First-principles data

r2SCAN run on Nb (Im3̄m), free-standing [100] nanowire (d = 0.79 nm), 9 atoms/cell (remark: magnetic here, unlike the bulk, perhaps spuriously) finished: mean relative bond-length change Δd/d_0 on relaxing the ideal bulk-truncated structure = -3.3 %, maximum internuclear distance across the wire = 6.0 Å
r2SCAN run on Ru (P63/mmc), free-standing 0.61 nm diameter [10-10] nanowire, 10 atoms per repeat (remark: magnetic here, unlike the bulk, perhaps spuriously) finished: mean relative bond-length change Δd/d_0 on relaxing the ideal bulk-truncated structure = -3.8 %, maximum internuclear distance across the wire = 5.4 Å